Computed values

Calculations on trigonal strontium niobium titanium oxide Sr₃NbTi₂O₉ [P-3m1, #164] with OFR2 yield a density of states within about 0.4 eV of the Fermi level of 0.189 states/eV per atom.
Calculations on an antimony substitutional on tin in hexagonal La-Pt-Sn compound La₂Pt₃Sn [P6₃/mmc, #194] (1 in 6) with r2SCAN+SOC yield a density of states within about 0.4 eV of the Fermi level of 0.636 states/eV per atom.
With r²SCAN, we obtain for neutral antisite chromium on the nickel sublattice (site 1 of 5) in tetragonal Cr-Ni-Cu compound CrNi₁₄Cu [P4/mmm, #123] (32-atom cell) a density of states within about 0.4 eV of the Fermi level of 1.175 states/eV per atom, a spin polarisation near the Fermi level of -28.87 %, a net spin moment of the cell of 22.7 μB and a largest spin moment on one atom of 2.549 μB.
Calculations on neutral antisite magnesium on the nickel sublattice in monoclinic Mg-Ni-Al compound MgNi₄Al₈ [C2/m, #12] (26-atom cell) with HSE yield a density of states within about 0.4 eV of the Fermi level of 0.236 states/eV per atom.
Calculations on neutral antisite germanium on the silver sublattice in hexagonal palladium silver germanide Pd₆Ag₂Ge [P-62m, #189] (27-atom cell) with GGA-PBEsol yield a density of states within about 0.4 eV of the Fermi level of 0.487 states/eV per atom.
Calculations on Fe substituting for Sc in Sc2C [P-3m1] (1 in 18) with GGA-PBEsol yield a density of states within about 0.4 eV of the Fermi level of 0.832 states/eV per atom, a spin polarisation near the Fermi level of -10.40 %, a net spin moment of the cell of 1.859 μB and a largest spin moment on one atom of 1.717 μB.
With GGA-PBEsol, we obtain for the neutral calcium vacancy (site 1 of 2) in tetragonal calcium yttrium selenide Ca₄YSe₅ [I4/mmm, #139] (30-atom cell) a density of states within about 0.4 eV of the Fermi level of 0.095 states/eV per atom.
With r2SCAN+SOC, we obtain for hexagonal Pt-Ag compound PtAg₁₅ [P-6m2, #187] a density of states within about 0.4 eV of the Fermi level of 0.290 states/eV per atom.
With r2SCAN+D3(BJ)-ATM, we obtain for Sb substituting for Sn in Ca3ZnAl3Sn2 [P31m] (1 in 12) a density of states within about 0.4 eV of the Fermi level of 0.318 states/eV per atom.
Calculations on trigonal niobium gallium carbide Nb₁₀Ga₆C [P-31m, #162] with GGA-PBEsol yield a density of states within about 0.4 eV of the Fermi level of 0.557 states/eV per atom.
Calculations on a neutral Hf vacancy in HfZrCSb [P-3m1] (32-atom cell) with GGA-PBEsol yield a density of states within about 0.4 eV of the Fermi level of 0.454 states/eV per atom.
Calculations on the neutral scandium vacancy in rhombohedral Sc₂SbTe [R-3m, #166] (28-atom cell) with GGA-PBEsol yield a density of states within about 0.4 eV of the Fermi level of 0.402 states/eV per atom.